Compound  Symmetry  Case  Functional  Remark  Result
Al2PSb  R3m, No. 160  (11-20) surface plane, 10.3 Å slab  DFT (PBE)  -  electron affinity χ 4.39 eV
CoPt2Ni3  C2/m  -  DFT (PBE)  -  enthalpy of formation -0.05 eV per atom
CuI  P4/nmm, No. 129  two-dimensional structure, 5L  PBE+D3(BJ)  -  cleavage energy 0.37 J/m2
GeSiO4  P-42_1m, No. 113  (001) surface plane, 11.1 Å slab  optB88-vdW  doubtful: it includes the strain energy of another functional's geometry  surface formation energy 2.48 J/m2